Simulation summary

- zinc-blende AlP (F-43m), -3% biaxial strain in the (110) plane, other dimensions held: GFN1-xTB (tight binding) ΔE vs. the undeformed cell 22.03 meV/atom, mean in-plane stress (negative in compression) -5.865 GPa
- lanthanum aluminum hydride LaAlH6 (R-3m), +1% biaxial strain in the (0001) plane: PBEsol ΔE vs. the undeformed cell 0.817 meV/atom, mean in-plane stress (negative in compression) 1.617 GPa
- olivine LiFePO4, -2% biaxial strain in the (001) plane: PET-OMat-S (machine-learned potential) (remark: not the ground state) ΔE vs. the undeformed cell 5.241 meV/atom, mean in-plane stress (negative in compression) -3.987 GPa
- indium gallium aluminum arsenide InGaAlAs3 (P3m1), +5.4% shear strain between [0001] and [11-20]: PBEsol ΔE vs. the undeformed cell 6.891 meV/atom, shear component of the stress tensor 1.662 GPa
- ordered In0.4Al0.6P0.6As0.4 (R3m), +0.8% biaxial strain in the (0001) plane: GFN1-xTB (tight binding) ΔE vs. the undeformed cell 1.084 meV/atom, mean in-plane stress (negative in compression) 0.965 GPa
- w-InN, +1.6% biaxial strain in the (0001) plane, other dimensions held: GFN1-xTB (tight binding) ΔE vs. the undeformed cell 4.690 meV/atom, mean in-plane stress (negative in compression) 2.600 GPa
- ordered Ba0.5Sr0.5Ti0.5Hf0.5O3 (I-4), -1% biaxial strain in the (110) plane: PBEsol ΔE vs. the undeformed cell 3.411 meV/atom, mean in-plane stress (negative in compression) -3.995 GPa
- gallium aluminum arsenide Ga5AlAs6 (P3m1), +1.6% uniaxial strain along [1-100], other dimensions held: PBE ΔE vs. the undeformed cell 2.259 meV/atom, uniaxial tensile stress (negative in compression) 1.903 GPa
- sodium copper fluoride Na2CuF4 (P2_1/c), +1% uniaxial strain along [010]: SevenNet-l3i5 (machine-learned potential) ΔE vs. the undeformed cell 0.165 meV/atom, uniaxial tensile stress (negative in compression) 0.416 GPa
- intermetallic Co2NiCu2 (R3m), -1% biaxial strain in the (0001) plane: EAM (force field) ΔE vs. the undeformed cell 2.380 meV/atom, mean in-plane stress (negative in compression) -3.450 GPa
- In2AlAs2Sb (Imm2), +2.4% biaxial strain in the (010) plane: PBE ΔE vs. the undeformed cell 10.31 meV/atom, mean in-plane stress (negative in compression) 2.223 GPa
- sillimanite (Al2SiO5), -1% uniaxial strain along [001]: rigid-ion Morse (force field) ΔE vs. the undeformed cell 0.790 meV/atom, uniaxial tensile stress (negative in compression) -2.508 GPa
- ordered Hf0.5Zr0.5N (P-6m2), -2% biaxial strain in the (0001) plane: PET-OMAD-S (machine-learned potential) ΔE vs. the undeformed cell 15.65 meV/atom, mean in-plane stress (negative in compression) -10.94 GPa
- intermetallic Ag7Cd (Cmmm), +2% biaxial strain in the (010) plane: PET-OMat-S (machine-learned potential) ΔE vs. the undeformed cell 2.311 meV/atom, mean in-plane stress (negative in compression) 0.932 GPa
- BaSrHf2O6 (Fm-3m), +0.8% biaxial strain in the (110) plane: PBEsol ΔE vs. the undeformed cell 1.743 meV/atom, mean in-plane stress (negative in compression) 2.671 GPa
- intermetallic NiAgCu2 (R3m), -1% uniaxial strain along [0001]: MACE-MPA-0 (machine-learned potential) ΔE vs. the undeformed cell 0.717 meV/atom, uniaxial tensile stress (negative in compression) -1.720 GPa
- BiRuO3 (R3c), +1.5% biaxial strain in the (0001) plane, other dimensions held: MACE-MPA-0 (machine-learned potential) ΔE vs. the undeformed cell 6.134 meV/atom, mean in-plane stress (negative in compression) 4.900 GPa
- rock-salt ScN (Fm-3m), +1.5% biaxial strain in the (001) plane: SevenNet-0 (machine-learned potential) ΔE vs. the undeformed cell 4.726 meV/atom, mean in-plane stress (negative in compression) 4.424 GPa
- silver copper selenide Ag2Cu3Se4 (P-43m), -1.6% biaxial strain in the (001) plane: LDA ΔE vs. the undeformed cell 1.016 meV/atom, mean in-plane stress (negative in compression) -0.473 GPa
- B1 LaAs, -1.2% biaxial strain in the (001) plane: r2SCAN ΔE vs. the undeformed cell 5.085 meV/atom, mean in-plane stress (negative in compression) -2.272 GPa
- Cu2NiSn (Cmcm), +1% biaxial strain in the (001) plane, other dimensions held: PET-OMat-S (machine-learned potential) ΔE vs. the undeformed cell 2.172 meV/atom, mean in-plane stress (negative in compression) 2.438 GPa
- Sr3HfTi2O9 (P4/mmm), +1% biaxial strain in the (100) plane, other dimensions held: SevenNet-0 (machine-learned potential) ΔE vs. the undeformed cell 3.135 meV/atom, mean in-plane stress (negative in compression) 3.782 GPa
- In2Si2O7 (C2/m), +2% biaxial strain in the (001) plane, other dimensions held: PET-MAD-S 1.6 (machine-learned potential) ΔE vs. the undeformed cell 10.52 meV/atom, mean in-plane stress (negative in compression) 6.747 GPa
- AgBiCrMoO8 (I-4), -2% biaxial strain in the (110) plane: CHGNet 0.3.0 (machine-learned potential) ΔE vs. the undeformed cell 2.949 meV/atom, mean in-plane stress (negative in compression) -1.700 GPa